{"compound": "FeIrCu2", "space_group": "P4mm, no. 99", "method": "r²SCAN+rVV10", "remark": "not the ground state", "density of states N(E) averaged over approximately E_F ± 0.2 eV [states/eV per atom]": 0.802, "average band velocity magnitude at E_F [10⁵ m/s]": 3.813, "spin polarization P close to the Fermi level [%]": -3.61, "maximum spin magnetic moment on a single atom [Bohr magnetons]": 3.027}
{"compound": "CuPSe", "space_group": "Pmn2_1, no. 31", "method": "PBEsol", "density of states N(E) averaged over approximately E_F ± 0.2 eV [states/eV per atom]": 0.455, "G_VRH [GPa]": 23.77, "Young's modulus E in the Hill approximation [GPa]": 65.57, "intraband plasma frequency ω_p (isotropic average) [eV]": 4.441, "(ρλ)_avg over directions [10⁻¹⁶ Ω m²]": 14.35, "ν (Hill average)": 0.379}
{"compound": "Ta2SiGe", "space_group": "P2/m, no. 10", "method": "r2SCAN", "density of states N(E) averaged over approximately E_F ± 0.2 eV [states/eV per atom]": 0.388, "average band velocity magnitude at E_F [10⁵ m/s]": 8.023, "intraband plasma frequency ω_p (isotropic average) [eV]": 7.021, "(ρλ)_avg over directions [10⁻¹⁶ Ω m²]": 9.106}
{"compound": "Ti2RuZn", "space_group": "P4/mmm, no. 123", "system": "-1% axial strain in the [001] direction", "method": "HSE06", "density of states N(E) averaged over approximately E_F ± 0.2 eV [states/eV per atom]": 0.246, "average band velocity magnitude at E_F [10⁵ m/s]": 3.513, "E_strained − E_unstrained [meV atom⁻¹]": 0.694, "uniaxial stress σ (positive in tension) [GPa]": -1.512}
{"compound": "ZrMoSe3Te", "space_group": "P3m1, no. 156", "method": "rVV10", "density of states N(E) averaged over approximately E_F ± 0.2 eV [states/eV per atom]": 0.452}
{"compound": "MgRh2Si", "space_group": "P4/mmm", "method": "rSCAN", "density of states N(E) averaged over approximately E_F ± 0.2 eV [states/eV per atom]": 0.394, "average band velocity magnitude at E_F [10⁵ m/s]": 4.238}
{"compound": "LaPdZnSi2", "space_group": "I-4m2, no. 119", "method": "r²SCAN+SOC", "density of states N(E) averaged over approximately E_F ± 0.2 eV [states/eV per atom]": 0.240}
{"compound": "MgAgAl", "space_group": "Cmcm", "method": "PBEsol", "density of states N(E) averaged over approximately E_F ± 0.2 eV [states/eV per atom]": 0.292, "intraband plasma frequency ω_p (isotropic average) [eV]": 6.296, "(ρλ)_avg over directions [10⁻¹⁶ Ω m²]": 12.89}
{"compound": "Mo2RhCu", "space_group": "Pmmm, no. 47", "method": "PBEsol", "density of states N(E) averaged over approximately E_F ± 0.2 eV [states/eV per atom]": 0.691, "average band velocity magnitude at E_F [10⁵ m/s]": 4.381, "G_VRH [GPa]": 107.4, "Young's modulus E in the Hill approximation [GPa]": 283.2, "ν (Hill average)": 0.319, "longitudinal sound velocity v_l (polycrystalline) [km/s]": 6.128}
{"compound": "rock-salt gallium telluride", "system": "+2.25% equibiaxial strain in (001)", "method": "optB88-vdW", "density of states N(E) averaged over approximately E_F ± 0.2 eV [states/eV per atom]": 0.483, "average band velocity magnitude at E_F [10⁵ m/s]": 9.402, "E_strained − E_unstrained [meV atom⁻¹]": 6.009, "half-trace of the in-plane stress tensor (compression negative) [GPa]": 1.704}
{"compound": "RhPt3", "space_group": "Pm-3m", "method": "LDA", "density of states N(E) averaged over approximately E_F ± 0.2 eV [states/eV per atom]": 1.757}
{"compound": "TiRh4Zn2Mg", "space_group": "P4/mmm", "method": "r²SCAN+D3(BJ)", "density of states N(E) averaged over approximately E_F ± 0.2 eV [states/eV per atom]": 0.346}